crystal  symmetry  method  remark  bulk-to-shear modulus ratio  vl [km/s]  transverse speed of sound [km/s]  average sound speed v_avg [km/s]  Debye temperature TD [K]  minimum lattice thermal conductivity κ_min [W/m-K]
Ti-Pt-In compound Ti2Pt2In  P42/mnm, no. 136  r²SCAN  metallic, and in good metals electrons carry most of the heat  3.15  4.58  2.16  2.44  281  0.75
IrIn4S2 (iridium indium sulfide)  C2/m, no. 12  r²SCAN+rVV10  metallic, and in good metals electrons carry most of the heat  1.89  3.31  1.84  2.05  213  0.47
Ba3Zn2As4 (barium zinc arsenide)  C2/m, no. 12  r²SCAN+rVV10  metallic, and in good metals electrons carry most of the heat  1.62  3.90  2.27  2.51  248  0.51
LiEu3SiO4Cl3  Pmna, no. 53  r²SCAN  -  1.97  4.07  2.24  2.50  281  0.68
NiRh6Al5  Cmmm  r²SCAN  metallic, and in good metals electrons carry most of the heat  1.89  6.53  3.64  4.05  512  1.4
K2Fe(SO4)F3  Pbcn  r²SCAN+U  -  1.99  4.36  2.39  2.67  322  0.84
AgCuF6  R-3  r²SCAN  -  1.08  3.88  2.49  2.74  351  0.92
PdAlSi (palladium aluminum silicide)  F-43m, no. 216  r²SCAN  metallic, and in good metals electrons carry most of the heat  4.20  5.80  2.46  2.78  328  0.93
Sc-Zr-Rh compound Sc4ZrRh  C2/m, no. 12  r²SCAN  metallic, and in good metals electrons carry most of the heat  1.85  5.21  2.92  3.25  347  0.79
Au4Sn3Sb  I4/mmm  r²SCAN  metallic, and in good metals electrons carry most of the heat  5.26  3.06  1.19  1.35  141  0.37
La-Pd-Cd compound La6Pd13Cd4  Im-3m, no. 229  r²SCAN  metallic, and in good metals electrons carry most of the heat  2.83  3.97  1.95  2.18  236  0.57
V4InAlN2 (vanadium indium aluminum nitride)  P-6m2, no. 187  r²SCAN  metallic, and in good metals electrons carry most of the heat  1.42  7.07  4.26  4.71  605  1.6
Hf-Zr-Pd compound Hf2ZrPd3  P4/mmm, no. 123  r²SCAN  metallic, and in good metals electrons carry most of the heat  4.25  4.00  1.69  1.92  216  0.59
Y6AuS5  C2/m  r²SCAN  metallic, and in good metals electrons carry most of the heat  1.72  5.24  3.00  3.33  354  0.80
Li8SiO6  P63cm  r²SCAN  -  1.37  8.63  5.25  5.80  834  2.5
Ga2Al2GeO8  C2/m, no. 12  r²SCAN  -  1.85  7.97  4.47  4.97  681  2.0